DFT results

bixbyite In₂O₃ (space group Ia3̄), Ag_In defect, In sublattice position coordinated by 6 O atoms, mean separation 2.19 Å, total spin magnetization 1 μB (charge state +1), 0 μB (charge state 0), metastable state of the +1 defect by HSE06 (remark: such barriers missed their lab check, and real ones can be far lower) => classical thermal barrier for electron capture from the 1D configuration-coordinate model, starting charge state +1 0.30 eV, Marcus barrier height for electron trapping at the defect with charge +1 0.46 eV
diamond cubic Si (space group Fd3̄m), Ptᵢ defect, total magnetic moment 1 μB for q = +1 and 0 μB for q = 0 by r2SCAN (remark: one charge would lose its carrier to a band; depends on the cell's size; from an extrapolated curve; such barriers missed their lab check, and real ones can be far lower) => classical hole trapping barrier from configuration-coordinate potential energy curves, defect charge 0 before capture 0.08 eV
4H-SiC, Mg_Si–B_Si complex, both defects at cubic (k) sites of the Si sublattice, net magnetic moment 2 μB when the charge is +1 and 3 μB when it is 0 by DD-r²SCAN (remark: the spin is unsure; a lower electronic state was found; such barriers missed their lab check, and real ones can be far lower) => classical hole trapping barrier from configuration-coordinate potential energy curves, defect charge 0 before capture 0.02 eV, Marcus-theory energy barrier to hole capture, initial charge 0 0.04 eV
rutile TiO₂ (space group P4₂/mnm), Ru_Ti defect, total magnetic moment 2 μB for q = +2 and 3 μB for q = +1 by r2SCAN (remark: depends on the cell's size; such barriers missed their lab check, and real ones can be far lower) => classical thermal barrier for electron capture from the 1D configuration-coordinate model, starting charge state +2 0.74 eV
monoclinic ZrO2 (space group P21/c), Cd on Zr's site, net spin 0 μB at charge 0 and 1 μB at charge -1 by HSE06 (remark: a lower electronic state was found; one charge is never the lowest (negative U); one vibration describes it poorly; from an extrapolated curve; such barriers missed their lab check, and real ones can be far lower) => classical thermal barrier for electron capture from the 1D configuration-coordinate model, starting charge state 0 0.03 eV, Marcus barrier height for electron trapping at the defect with charge 0 0.01 eV
monoclinic HfO₂, Hᵢ–Ta_Hf complex, total spin moment of 0 μB in the +2 charge state and 1 μB in the +1 charge state, with a metastable structure in the +1 charge state by r2SCAN (remark: one charge is never the lowest (negative U); the pair isn't bound at some charges; the host also self-traps holes; such barriers missed their lab check, and real ones can be far lower) => classical hole trapping barrier from configuration-coordinate potential energy curves, defect charge +1 before capture 2.19 eV
wurtzite AlN (space group P6₃mc), V_Al–C_N complex, total spin moment of 0 μB in the -2 charge state and 1 μB in the -3 charge state, with a metastable structure in the -2 charge state by DD-r²SCAN (remark: a lower electronic state was found; the pair isn't bound at some charges; such barriers missed their lab check, and real ones can be far lower) => classical thermal barrier for electron capture from the 1D configuration-coordinate model, starting charge state -2 2.37 eV, Marcus barrier height for electron trapping at the defect with charge -2 2.30 eV
HfZrO4 (space group Pc), Ga on Hf's site next to a vacancy of O, on the O site with 2 Hf + 1 Zr neighbours at a mean 2.11 Å, net spin 0 μB at charge +1 and 1 μB at charge 0, in a metastable form at charge +1 by HSE06 (remark: one charge is never the lowest (negative U); from an extrapolated curve; such barriers missed their lab check, and real ones can be far lower) => classical thermal barrier for electron capture from the 1D configuration-coordinate model, starting charge state +1 0.04 eV
ZnGaInO₄ (space group P2/m), V_Ga–Hf_In complex, cation-ordered structure, In site coordinated by 6 O, average distance 2.19 Å, total magnetic moment 2 μB for q = 0 and 1 μB for q = -1 by HISS (remark: one charge is never the lowest (negative U); such barriers missed their lab check, and real ones can be far lower) => classical thermal barrier for electron capture from the 1D configuration-coordinate model, starting charge state 0 0.17 eV, Marcus barrier height for electron trapping at the defect with charge 0 0.22 eV, Marcus-theory energy barrier to hole capture, initial charge -1 0.02 eV
sapphire (Al₂O₃), Wᵢ defect, total magnetic moment 0 μB for q = 0 and 1 μB for q = -1 by DD-r²SCAN (remark: a lower electronic state was found; one charge is never the lowest (negative U); one vibration describes it poorly; from an extrapolated curve; such barriers missed their lab check, and real ones can be far lower) => classical thermal barrier for electron capture from the 1D configuration-coordinate model, starting charge state 0 0.45 eV, Marcus barrier height for electron trapping at the defect with charge 0 0.19 eV, Marcus-theory energy barrier to hole capture, initial charge -1 2.28 eV
zinc-blende GaAs, Wᵢ defect, total magnetic moment 1 μB for q = +1 and 0 μB for q = 0 by r2SCAN (remark: such barriers missed their lab check, and real ones can be far lower) => classical thermal barrier for electron capture from the 1D configuration-coordinate model, starting charge state +1 0.01 eV, Marcus barrier height for electron trapping at the defect with charge +1 0.01 eV, Marcus-theory energy barrier to hole capture, initial charge 0 0.44 eV
β-Ga2O3 (space group C2/m), F on O's site next to a vacancy of Ga, on the Ga site with 4 O neighbours at a mean 1.84 Å and the O site with 3 Ga neighbours at a mean 1.91 Å, net spin 2 μB at charge 0 and 1 μB at charge -1 by HISS (remark: the host also self-traps holes; from an extrapolated curve; such barriers missed their lab check, and real ones can be far lower) => classical hole trapping barrier from configuration-coordinate potential energy curves, defect charge -1 before capture 0.04 eV
β-Si₃N₄, Ti_Si–Mg_Si complex, total spin moment of 0 μB in the 0 charge state and 1 μB in the -1 charge state, with a metastable structure in the -1 charge state by HSE06 (remark: one vibration describes it poorly; such barriers missed their lab check, and real ones can be far lower) => classical hole trapping barrier from configuration-coordinate potential energy curves, defect charge -1 before capture 0.21 eV
alpha-quartz SiO₂, V_O–Al_Si complex, total magnetic moment 1 μB for q = 0 and 0 μB for q = -1 by HISS (remark: one charge is never the lowest (negative U); such barriers missed their lab check, and real ones can be far lower) => classical thermal barrier for electron capture from the 1D configuration-coordinate model, starting charge state 0 0.62 eV, Marcus barrier height for electron trapping at the defect with charge 0 0.76 eV, Marcus-theory energy barrier to hole capture, initial charge -1 0.60 eV